Simulation summary

Al on Y's site next to interstitial H in cubic Y2O3 (Ia-3) (charge 0, spin 1/2, on the Y site with 6 O at a mean 2.28 Å, about C1 symmetry, nucleus: Al with 4 O at 1.85 to 1.89 Å, part of the defect, 4.0 Å from the atom with the most spin) was studied in HSE (remark: this charge is never the stable one; the isotropic part lacks core polarization), where its principal ²⁷Al hyperfine coupling of smallest magnitude equals 0.13 MHz, its ²⁷Al principal hyperfine constant Aii (middle in magnitude) equals -0.85 MHz and its aluminum-27 A-tensor principal value with the largest magnitude equals -0.94 MHz. Within optB88-vdW//rev-vdW-DF2, the reaction Ir(CH2CCH2)(CO)3* → Ir(CO)3* + CH2CCH2* on Ir(111) precovered with 6.2 CH3C per nm² (1.61 nm² cell) (remark: the same calculation in rev-vdW-DF2 missed its lab check on clean surfaces' barriers; an adsorbed state may be short-lived) is found to have an ETS − EIS, with the adsorbed reactant as initial state of 0.25 eV. Within HSE06 on r2SCAN geometries, AlN (P63mc) with Bi on 2.78% of the N sites (1.3×10²¹ cm⁻³) (periodic array of neutral dopants, at the undoped r2SCAN lattice, no spin-orbit coupling) (remark: not checked against measurements) is found to have a shift of the lowest split CBM level upon doping of -0.122 eV, a spectral weight of the lowest level of the split conduction band edge of 84 %, a doping-induced shift of the second-lowest level of the split conduction band edge of 1.314 eV and an unfolded spectral weight of the second-lowest component of the split conduction band minimum of 7 %. Within ωB97M-V//ωB97X-D3(BJ), gaseous MoCl3(NCMe)⁻ (triplet, rearranged, anion of: (acetonitrile)trichloromolybdenum) is found to have a quintet-state electronic energy with respect to the triplet state of 0.19 eV. Sb (01-12) (#166) (A7 structure, 15.8 Å slab, relaxed in the 1×1 cell, cut between atomic planes 2.92 Å apart) was studied in r²SCAN (remark: may depend on the slab's thickness), where its vacuum work function equals 4.26 eV. In experiments on Sb (rhombohedral, R-3m), the work function is 4.6 eV. Within RPBE//rev-vdW-DF2, splitting of chemisorbed CH3CHC into adsorbed CH2CHC and a hydrogen adatom on Si-terminated Mo5Si3(110) is found to have an ETS − EIS, with the adsorbed reactant as initial state of 1.16 eV. Within GGA-PBEsol, the band of the skeletal bend at SiH2 bonded to N and O (mixed with the skeletal bend at N bonded to two C and Si; N-Si stretch of SiH2 bonded to N and O; one mode per cell) at the reacting site before the step O-H* + O-SiH2(NEt2)* → (O)2SiH2* + HNEt2 (earlier: SiH2(NEt2)2 binds at O-H and loses NEt2 as HNEt2) on amorphous InGaZnO4 with a surface OH density of 6.9 nm⁻² (cell area 1.2 nm²) (remark: not checked against measurements; one small patch, and a learned potential made the glass; rough, from few k-points) is found to have a per-cell infrared absorption intensity summed over x and y in the surface plane of 14 km/mol. A Ga atom (bonded to 4 O; 3.05 Å from the defect) at an O vacancy holding one H (charge -1; as H on metal; the missing O was bonded to 3 Ga; nearest metals Ga at 1.7 Å, Ga at 1.7 Å, Ga at 2.0 Å, Ga at 3.3 Å and Ga at 3.3 Å) in a-Ga2O3 was studied in LAK on r2SCAN geometries (remark: such values missed their lab check; a learned potential made the glass; metals trap two of the electrons; the sign means little, as η is near 1), where its ⁷¹Ga quadrupolar coupling constant C_Q equals -21.1 MHz. the reaction Ru(acac)3(g) + 23/2 O3(g) → Ru(s) + 15 CO2(g) + 21/2 H2O(g) (acac: acetylacetonate) was studied in rev-vdW-DF2 (remark: this method missed its lab check, putting depositions too far uphill), where its electronic energy of reaction equals -86.08 eV, its reaction free energy ΔG(T = 200 °C, pi = 1 bar for each gas) equals -94.47 eV, its reaction free energy ΔG(T = 300 °C, pi = 1 bar for each gas) equals -96.28 eV and its reaction free energy ΔG(T = 400 °C, pi = 1 bar for each gas) equals -98.05 eV. Within DFT-LDA, B1-phase Zn0.67Mg0.33O with Ce occupying 4.17% of the cation sites and 4.17% of the cation sites vacant for charge compensation (zero stress, one Zn28Mg16Ce2O48 special quasirandom structure (SQS)) (remark: the same calculation in r2SCAN+rVV10 missed its lab check) is found to have an energy relative to the wurtzite phase of 2.4 meV per formula unit. gaseous WF6(PMe3) (name: hexafluoro(trimethylphosphine)tungsten) was studied in G0W0@ωB97X-D3(BJ)//ωB97X-D3(BJ) (remark: not checked against measurements), where its EB of occupied level 1 (numbered from the HOMO, degenerate levels grouped) equals 10.6 eV, its EB of occupied level 2 (numbered from the HOMO, degenerate levels grouped) equals 13.1 eV, its EB of occupied level 3 (numbered from the HOMO, degenerate levels grouped) equals 13.2 eV, its EB of occupied level 4 (numbered from the HOMO, degenerate levels grouped) equals 13.2 eV, its EB of occupied level 5 (numbered from the HOMO, degenerate levels grouped) equals 13.5 eV and its EB of occupied level 6 (numbered from the HOMO, degenerate levels grouped) equals 13.8 eV. Within binary-encounter-Bethe (BEB) theory on Hartree-Fock orbitals with an ωB97M-V threshold, gaseous Co(MeCp)(CO) (name: carbonyl(methylcyclopentadienyl)cobalt) (remark: not checked against measurements) is found to have a Maxwellian electron-impact ionization rate coefficient at Te = 2 eV of 8.8e-16 m³/s and a Maxwellian electron-impact ionization rate coefficient at Te = 3 eV of 5.1e-15 m³/s. Ta migration by the vacancy mechanism in OsAl (Pm-3m) (on Al's site, paired with a vacancy of Al, rich limits set by the pure elements or spontaneous vacancies, ignoring other compounds) was studied in PBEsol on r2SCAN geometries (remark: the same calculation in r2SCAN missed its lab check; diffusion in real samples may be far faster), where its diffusion activation energy at the equilibrium vacancy concentration under Os-rich conditions equals 7.26 eV and its diffusion activation energy at the equilibrium vacancy concentration under Al-rich conditions equals 7.96 eV. interstitial carbon near the 4H-SiC(0001)/Al2O3 interface (0.7 Å into the amorphous Al2O3 from interface 1, the Si face, (0001), of 4H-SiC against Al2O3, bonded to 1 C + 3 Si at charge +2, bonded to 4 Si at charge -2, Fermi level at the VBM of 4H-SiC, against graphite) was studied in HISS (remark: one site in one model; the defect moves or rebonds away from this site; not checked against measurements), where its defect formation energy E_f for q = 0 equals 4.88 eV. Within PBEsol (partly with r2SCAN force constants) + T-matrix and Boltzmann transport, an interstitial nitrogen atom (N_i) in 3C-SiC (#216) (charge state +1, 2 unpaired electrons, free-carrier scattering neglected, defect concentration 1 × 10²⁰ cm⁻³) (remark: the same calculation in r2SCAN missed its lab check on dopants that give free carriers; the defect's scattering is probably a little low; leaves out scattering by the defect's spin or reorientation; may not be converged in the phonon mesh; from a small supercell, whose images affect the defect strongly) is found to have a κ_lat at 300 K with defect-induced IFC changes alone (defect mass set to zero) of 237 W/mK. A C atom (bonded to 2 H, C and Ga; C-C 1.52 Å, C-Ga 2.03 Å) of intact adsorbed GaEt3 on hydroxylated monoclinic ZrO2(-111), with 4.5 bridging OH per nm² (coverage 0.75 per nm²) was studied in r2SCAN ΔSCF on r2SCAN+rVV10 geometries (remark: its lab check passed, but had no case like this; a bond of the surface opens), where its BE(C 1s) relative to E_vac of the surface prior to adsorption (single-line experimental calibration) equals 288.34 eV.